Simulation summary

| formula | system | functional | result |
|---|---|---|---|
| gaseous LaI3⁺ | doublet, rearranged, cation of: lanthanum triiodide | ωB97X-D3(BJ) | Hirshfeld charge on La 0.93 e; least positive iodine partial atomic charge (Hirshfeld) -0.10 e; maximum I partial atomic charge (Hirshfeld) 0.08 e; Hirshfeld atomic spin population of lanthanum 0.01; lowest Hirshfeld atomic spin density among the I atoms 0.00; maximum Hirshfeld atomic spin population for I 0.49 |
| gaseous LaCl2(NMe2)⁻ | doublet, anion of: dichloro(dimethylamido)lanthanum | ωB97X-D3(BJ) | Hirshfeld charge on La 0.23 e; Hirshfeld net atomic charge on each chlorine -0.43 e; Hirshfeld partial charge of the N(CH3)2 ligand -0.38 e; Hirshfeld atomic spin population of lanthanum 0.94; Hirshfeld N$_{α}$ − N$_{β}$ for each Cl atom 0.01; Hirshfeld spin density on the NMe2 ligand 0.03 |
| gaseous LaCp⁻ | doublet, anion of: (cyclopentadienyl)lanthanum | ωB97X-D3(BJ) | Hirshfeld charge on La -0.48 e; q$_{Hirshfeld}$(Cp) -0.52 e; Hirshfeld atomic spin population of lanthanum 0.81; cyclopentadienyl ligand spin population from Hirshfeld analysis 0.19 |
| gaseous LaCl2I | name: dichloroiodolanthanum | ωB97X-D3(BJ) | Hirshfeld charge on La 0.90 e; Hirshfeld net atomic charge on each chlorine -0.32 e; Hirshfeld charge on I -0.26 e |
| gaseous LaEtCl2 | name: dichloro(ethyl)lanthanum | ωB97X-D3(BJ) | Hirshfeld charge on La 0.89 e; total Hirshfeld charge of the C₂H₅ ligand -0.18 e; Hirshfeld net atomic charge on each chlorine -0.35 e |
| gaseous LaCl3(NH3)⁻ | doublet, anion of: amminetrichlorolanthanum | ωB97X-D3(BJ) | Hirshfeld charge on La 0.19 e; least positive chlorine partial atomic charge (Hirshfeld) -0.43 e; maximum Cl partial atomic charge (Hirshfeld) -0.42 e; Hirshfeld ligand charge q(NH₃) 0.09 e; Hirshfeld atomic spin population of lanthanum 0.88; Hirshfeld N$_{α}$ − N$_{β}$ for each Cl atom 0.01 |